Computed values

According to HSE06 ΔSCF on r²SCAN geometries, an O atom (neighbours Zn at 1.92 Å (which has 5 O), Zn at 1.94 Å (4 O), In at 2.15 Å (4 O); 3.05 Å from the defect) at an O vacancy holding one H (charge +1; as H on metal; the missing O was bonded to 3 In; nearest metals In at 1.7 Å, In at 2.0 Å, In at 3.3 Å, Zn at 3.5 Å and In at 3.6 Å) in amorphous In-Zn mixed oxide with a molar In-to-Zn ratio of 2:1 (remark: not checked against measurements; a learned potential made the glass; includes a lasting rearrangement of the glass; without the cell's charged background, about 0.2 eV higher per unit of positive charge) has a ΔE_B(O 1s) with respect to the pristine-film O average of -0.61 eV. According to r²SCAN+rVV10, an MFM capacitor at V = 0 (film: Pca21 Hf0.5Zr0.5O2 (111), both electrodes: Ru (0001)) (6 cation planes thick, ordered alloy, hcp Ru strained to fit the film, abrupt single-domain model, polarization counted from cubic fluorite, with Ge in place of all the outermost cations at its top interface) (remark: not checked against measurements) has a ΔΦ_Bn (mean of top and bottom interfaces, up minus down polarization) of -0.21 eV, an energy of the up-polarized state relative to the down-polarized state of -0.46 J/m2 and a top-electrode bias that makes the up and down polarization states degenerate, to first order of 0.75 V. According to PBEsol ΔSCF on r²SCAN+rVV10 geometries, an N atom (bonded to 2 C and Si, and to Mg of the surface; one of 2 alike) of intact adsorbed SiH2(NEt2)2 on bare, unpassivated (100) MgO (coverage 0.57 per nm²) (remark: not checked against measurements) has a shift in N 1s binding energy relative to N bonded to 2 C and Si in the gas-phase SiH2(NEt2)2 molecule of -0.86 eV. At the r²SCAN-D4//rev-vdW-DF2 level, solid Ti(C15H27N2)(C7H7) (C15H27N2 has SMILES CC(C)(C)c1nc(C(C)(C)C)c(C(C)(C)C)[n-]1, C7H7 has SMILES C1=CC=C[CH-]C=C1) (molecular crystal, space group P21/c, 4 formula units per primitive cell, hypothetical packing copied from the Zr analogue) (remark: the same calculation in rev-vdW-DF2 missed its lab check on differences between like compounds) shows a ΔE_sub (static, no vibrations) of 109.9 kJ/mol, a sublimation enthalpy at 298 K from the static energy with a −2RT correction of 104.9 kJ/mol and a van der Waals (D4) contribution to the static-lattice sublimation energy of 77.2 kJ/mol. At the r²SCAN on r²SCAN+rVV10 geometries level, a surface F atom (bonded to Hf; 1.7 Å below the adsorbate-free surface's top heavy atom) beside intact adsorbed CO2 on F-terminated amorphous HfO2 (6.7 F nm⁻²) (coverage 0.84 per nm²) (remark: one small patch, and a learned potential made the glass; the surface is metastable, as it has a lower form; a bond of the surface opens) shows a Q_Bader of F (ground state) of -0.75 e and a final-state partial charge on F from Bader analysis, including the charge of the core hole of 0.02 e. At the r²SCAN level, a vacant Si site near the boundary between HfO2 and a Si(001) substrate (3.0 Å into the Si from interface 2, the lower (001) face of Si against HfO2, at a site bonded to 4 Si) (remark: one site in one model; one charge is only metastable; a nearby site is lower; a lower state of another sort isn't counted; not converged with the cell's size; a broken-symmetry spin state; the same calculation in HSE06 missed its lab check) shows an E(+1/0) − E_V, with E_V of Si of -0.01 eV. At the r²SCAN level, an O atom (bonded to 1 Si at 1.75 Å and 3 Hf at 2.17 to 2.35 Å; bonded to the added Si; 4.1 Å into the monoclinic HfO2(010) from the electrode's outer plane) at Si on Hf's site (3.2 Å into the monoclinic HfO2(010) from the electrode's outer plane) in a stack of Pt(111)/m-HfO2(010)/Pt(111) MIM stack (remark: one small model of the interface; atoms move off their sites) shows a topological (Bader) charge of O in the ground state of -1.53 e and an electron gain on the core-hole atom in bands within about 1 eV of the Fermi level of 0.00. At the r²SCAN on HSE06 geometries level, a nitrogen substitutional paired with a silicon substitutional in cubic diamond (carbon) (charge 0, spin 1/2, about Cs symmetry, nucleus: C with 3 C at 1.48 to 1.49 Å, with the most spin) (remark: in a test radical the isotropic part was over 25% off the all-electron value) shows an isotropic ¹³C hyperfine coupling constant of 222 MHz and a ¹³C anisotropic hyperfine parameter b (A∥ = a + 2b) of 71.9 MHz. At the RPBE level, diffusion of the pair of substitutional Si and a vacancy on Ta sites along the (10-13) twin boundary in WC-type TaN (remark: not checked against measurements; not relaxed in its magnetic state) shows a lowest-direction migration energy relative to bulk of -0.98 eV and a migration barrier in the easiest direction minus the bulk's, plus the segregation energy of -3.96 eV. According to r²SCAN, Rh on Ta's site in TiTaN2 (space group I41/amd) (an ordered alloy) has a partial charge on rhodium from Bader analysis of 0.07 e, a μ(Rh) of 0 μB, a defect relaxation volume of 4.8 Å³ and a shortest Rh-N interatomic distance of 1.93 Å. According to RPBE//r²SCAN+rVV10, the reaction Sn(NH2)4* → Sn vacancy + Sn(NH2)4(g) at a top Sn atom (originally bonded to 5 O and 1 F) on fluorinated rutile SnO2(110), with 9.3 F per nm² (1.29 nm² cell) (remark: not checked against measurements; a state is an ion pair, not a neutral adsorbed molecule; a state may be metastable; sensitive to the slab's thickness) has a desorption energy (E_des) of the etch product of 2.19 eV. At the r²SCAN+rVV10 level, a free-standing (0001) film of 6 cation layers cut from hexagonal (P-3m1) La2O3 (indexed on a 3.9 × 3.9 × 6.1 Å cell, 2×2 cell, bare, doped with 1 Sc for La per 53 Å² cell, dopants in the outermost cation layer) (remark: this method missed its lab check; includes a lasting rearrangement of the host) shows an E_seg, energy with the dopants at the segregated site minus that with them at the film center of 0.318 eV per Sc. At the PBEsol level, off-center C on Al's site in Al3Ni (space group Pnma) (the 8d Al site) (remark: not checked against measurements) shows a relative formation energy of C (most stable site = 0) under extreme Al-rich conditions, at which a native defect forms at no energy cost of 1.88 eV, a relative formation energy of C (most stable site = 0) under extreme Ni-rich conditions, at which a native defect forms at no energy cost of 0.86 eV and a defect formation energy relative to the lowest-energy C site, with chemical potentials halfway between their extremes of 1.17 eV. At the r²SCAN + Boltzmann transport with a constant relaxation time level, La3Rh4Ge4 (space group Immm) (r2SCAN structure, axes a < b < c) (remark: this method missed its lab check on Hall coefficients for a constant mean free path; so anisotropic that a polycrystal's value can lie far from the mean) shows an initial slope dρ_H/dB of the ordinary Hall resistivity for B ∥ a at 295 K (negative if electron-like) of 11.8 ×10⁻¹⁰ m³/C, a weak-field ordinary Hall coefficient at 295 K with the magnetic field along the b axis of 0.471 ×10⁻¹⁰ m³/C, an ordinary Hall coefficient R_0 in the low-field limit (T = 295 K, H ∥ c, negative for electrons) of -3.74 ×10⁻¹⁰ m³/C and a direction-averaged ordinary low-field Hall coefficient R_H at 295 K (negative for electrons) of 2.86 ×10⁻¹⁰ m³/C. According to r²SCAN+rVV10, the band of the bend of OH bonded to Si (the higher in wavenumber of 2 such; one mode per cell) at the reacting site before the step O-H* + HfCl4 → O-HfCl3* + HCl on OH-terminated 4H-SiC(0001) (one OH per surface Si atom) (1.0 nm² cell) (remark: not checked against measurements; an idealized termination) has an out-of-plane IR intensity per cell of 370 km/mol. At the HSE06 level, O interstitial defect in the vicinity of the orthorhombic Hf0.5Zr0.5O2(100)/a-Al2O3 interface (4.4 Å into the amorphous Al2O3 from interface 1, bonded to 3 Al at charge 0, bonded to 3 Al at charge -2) (remark: one site in one model; a metastable level; the defect moves or rebonds away from this site; a charge may be bound only by the small cell; its depth differs with its charge; this method missed its lab check; includes rebonding) shows a ΔQ (0/-1) of 20.0 amu^½ Å. According to HSE06 on r²SCAN geometries, a Ga atom (bonded to 4 O; 2.79 Å from the defect) at an O vacancy holding one H (charge +1; as H on metal; the missing O was bonded to 3 Ga; nearest metals Ga at 1.6 Å, Ga at 2.8 Å, Ga at 2.9 Å, In at 3.1 Å and Ga at 3.5 Å) in amorphous In-Ga mixed oxide with a molar In-to-Ga ratio of 1:2 (remark: such values missed their lab check; a learned potential made the glass) has a ⁷¹Ga C_Q of 13.8 MHz. According to LAK with a full core hole on r²SCAN geometries, an O atom (neighbours Ga at 1.95 Å (which has 4 O), In at 2.23 Å (6 O), In at 2.24 Å (5 O), In at 2.35 Å (6 O); 2.42 Å from the defect) at an O vacancy (charge 0; the missing O was bonded to 2 In and 1 Ga; nearest metals In at 1.9 Å, In at 2.1 Å, Ga at 2.2 Å, In at 3.6 Å and In at 3.6 Å) in amorphous In-Ga mixed oxide with a molar In-to-Ga ratio of 2:1 (1 eV broadening, energy scale calibrated to ZnO's measured peak) (remark: not checked against measurements; a learned potential made the glass; it may ionize in a larger cell) has an O K-edge σ_abs at peak 1 of 2 of 1.34 Mb and a X-ray absorption cross-section σ at the 2nd of 2 O K-edge peaks of 0.73 Mb. At the r²SCAN level, an O atom (bonded to 1 Ga and 2 Zn; 3.60 Å from the defect) at an O vacancy (charge 0; the missing O was bonded to 1 Ga and 3 Zn; nearest metals Zn at 1.7 Å, Zn at 1.7 Å, Zn at 1.9 Å, Ga at 2.1 Å and Ga at 3.3 Å) in amorphous indium gallium zinc oxide with an atomic ratio of In:Ga:Zn = 1:3:6 (remark: not checked against measurements; a learned potential made the glass; with the core hole its sign may differ) shows an initial-state contribution to the O 1s binding energy shift from the average over O atoms in the defect-free film of -0.50 eV and an O 1s binding energy shift in the initial-state approximation, relative to the same atom without the defect of -0.12 eV. At the PBEsol level, the band of the bend of OH bonded to Mo and two Zr (mixed with the bend of OH bonded to two Zr; the higher in wavenumber of 2 such; one mode per cell) at the reacting site after the step O-H* + MoO2Cl2 → O-MoO2Cl* + HCl on hydroxylated m-ZrO2(001) with 7.5 bridging OH/nm² (1.1 nm² cell) (remark: not checked against measurements; the product may have lower forms) shows an out-of-plane IR intensity per cell of 39 km/mol. At the r²SCAN+rVV10 on rescaled rev-vdW-DF2 geometries level, outward diffusion of F at the Al-terminated NiAl(100) surface (1.5 F atoms/nm², from its most stable site up to 2.15 Å deep to that on the surface) (remark: not checked against measurements) shows an overall energy barrier without zero-point correction of 0.63 eV. At the r²SCAN ΔSCF level, a Zn atom (neighbours O at 1.91, 1.95, 2.10, 2.11 and 2.45 Å; nearest metal Ga at 2.93 Å; 3.05 Å from the defect) at interstitial H (charge +1; as a hydroxyl; nearest metals Ga at 2.5 Å, In at 2.7 Å, In at 2.9 Å, Zn at 3.1 Å and Ga at 3.1 Å) in amorphous indium gallium zinc oxide with an atomic ratio of In:Ga:Zn = 2:3:1 (remark: not checked against measurements; a learned potential made the glass; without the cell's charged background, about 0.2 eV higher per unit of positive charge) shows a ΔE_B(Zn 2p) with respect to the pristine-film Zn average of -0.12 eV. According to RPBE + harmonic transition-state theory on rescaled rev-vdW-DF2 geometries and vibrations, N diffusion into the Co/Si-terminated CoSi(100) surface (1.3 N atoms/nm², from its most stable site on the surface to that up to 2.15 Å deep) (remark: not checked against measurements) has a log₁₀(k/s⁻¹) at 200 °C of -10.8, a log₁₀(k/s⁻¹) at 300 °C of -6.7 and a log₁₀(k/s⁻¹) at 400 °C of -3.8. At the CCSD(T) with measured sublimation enthalpies level, the reaction 2 WOF4(g) + 3 SiHCl3(g) + 3 H2(g) → W(s) + WO2F2(g) + 3 SiF2(g) + 9 HCl(g) shows a change in enthalpy on reaction, ΔH, at 298 K of 6.47 eV.